Computed values

[DFT (r2SCAN)] Li4 O6 Se1 Te1 [P1, no. 1], 1 + 1 superlattice (remark: doubtful: it includes the strain energy of another functional's geometry): formation energy = -1.68 eV per atom
[DFT (PBEsol)] Pb1 Si1 Sn2 [R3m, no. 160]: calculated band gap = 0.00 eV
[LAK] ordered Ga0.5Al0.5Sb0.5As0.5 [Pc, no. 7], 2 + 2 superlattice (remark: doubtful): hole mass (harmonic mean over directions) = 0.315 m_e
[DFT (PBEsol)] ordered K0.5Na0.5HO [Pm, no. 6]: highest zone-centre vibration of the computed cell = 3687 cm⁻¹
[DFT (PBEsol)] Al3 As2 Ga3 P2 Sb2 [Pm, no. 6], 1 + 1 superlattice: density = 4.342 g/cm³, mean distance to the nearest neighbour = 2.430 Å, lattice constant a = 5.737 Å, lattice constant b = 4.070 Å, lattice constant c = 12.21 Å, β of the conventional cell = 90.02 °
[SCAN] WTe2, sheet, two layers, turned 180°, Te over W: ionization energy = 4.73 eV
[r2SCAN+D3(BJ)] Sb2 Se1 Te2, two-dimensional crystal, two layers, turned 180°, Se over Te (remark: doubtful): electron affinity = 4.02 eV
[MACE-MPA-0 (machine-learned potential)] Fe1 Mg1 O8 S2 [Amm2, no. 38], 2 + 2 superlattice: volume = 12.0 Å³ per atom
[MS2] ScBiSe2Te, sheet, two layers, turned 180°, Te over a deeper Se (remark: doubtful): ionization energy = 3.90 eV
[MACE-MPA-0 (machine-learned potential)] CoNiGeSi [Pm], 2 + 2 superlattice: volume = 12.7 Å³ per atom
[MACE-MPA-0 (machine-learned potential)] PtCoSi2 [Pmc21]: formation energy = -0.63 eV per atom
[DFT (PBEsol)] ordered Mg0.5Zn0.5O [P-4m2, no. 115], 1 + 1 superlattice: calculated band gap = 1.88 eV; vs observed: Mg0.5Zn0.5O (alloy): band gap 4.5 eV (film, metastable solid solution)